{"compound": "Sn0.75Ir0.25O2", "space_group": "P42/mnm", "system": "random alloy", "method": "r²SCAN", "mixing enthalpy [meV atom⁻¹]": 42.5, "Ω (regular solution model) [eV per shared site]": 0.680, "spin magnetisation per atom [μ_B/atom]": 0.08, "unit-cell volume increase over the Vegard value [%]": 0.5}
{"compound": "Zn(CrxFe1−x)2O4 (x = 0.75)", "space_group": "Fd-3m, no. 227", "system": "substitutionally disordered alloy", "method": "r²SCAN+U", "mixing enthalpy [meV atom⁻¹]": 0.5, "Ω (regular solution model) [eV per shared site]": 0.010, "spin magnetisation per atom [μ_B/atom]": 0.00, "unit-cell volume increase over the Vegard value [%]": 0.0}
{"compound": "Gd0.625Y0.375VO4", "space_group": "I41/amd", "system": "random alloy", "method": "r²SCAN", "mixing enthalpy [meV atom⁻¹]": 0.6, "Ω (regular solution model) [eV per shared site]": 0.015, "spin magnetisation per atom [μ_B/atom]": 0.00}
{"compound": "Zn(VxAl1−x)2O4 (x = 0.625)", "space_group": "I4_1/a, no. 88", "system": "substitutionally disordered alloy", "method": "r²SCAN+U", "mixing enthalpy [meV atom⁻¹]": 13.6, "Ω (regular solution model) [eV per shared site]": 0.203, "spin magnetisation per atom [μ_B/atom]": 0.00}
{"compound": "SrRu0.5As1.5O6", "space_group": "P-31m", "system": "random alloy", "method": "r²SCAN", "mixing enthalpy [meV atom⁻¹]": 9.9, "Ω (regular solution model) [eV per shared site]": 0.238, "spin magnetisation per atom [μ_B/atom]": 0.00}
{"compound": "NixMg1−xTiO3 (x = 0.875)", "space_group": "R-3, no. 148", "system": "substitutionally disordered alloy", "method": "r²SCAN+U", "mixing enthalpy [meV atom⁻¹]": -0.6, "spin magnetisation per atom [μ_B/atom]": 0.00}
{"compound": "Lu2Ru1.5Sn0.5O7", "space_group": "Fd-3m, no. 227", "system": "substitutionally disordered alloy", "method": "r²SCAN", "mixing enthalpy [meV atom⁻¹]": 6.5, "Ω (regular solution model) [eV per shared site]": 0.192, "spin magnetisation per atom [μ_B/atom]": 0.00}
{"compound": "Zr0.625Mn0.375O2", "space_group": "P21/c", "system": "random alloy", "method": "r²SCAN", "remark": "The cell didn't keep the structure that is given, since its atoms lie 0.29 Å (rms) from their sites, so its values are those of a distorted form", "mixing enthalpy [meV atom⁻¹]": 76.1, "Ω (regular solution model) [eV per shared site]": 0.974, "spin magnetisation per atom [μ_B/atom]": 0.00, "unit-cell volume increase over the Vegard value [%]": 0.7}
{"compound": "GdxY1−xVO4 (x = 0.375)", "space_group": "I4_1/amd, no. 141", "system": "substitutionally disordered alloy", "method": "r²SCAN", "mixing enthalpy [meV atom⁻¹]": 0.6, "Ω (regular solution model) [eV per shared site]": 0.015, "spin magnetisation per atom [μ_B/atom]": 0.00}
{"compound": "Gd0.375Y0.625NbO4", "space_group": "C2/c", "system": "random alloy", "method": "r²SCAN", "mixing enthalpy [meV atom⁻¹]": 0.6, "spin magnetisation per atom [μ_B/atom]": 0.00}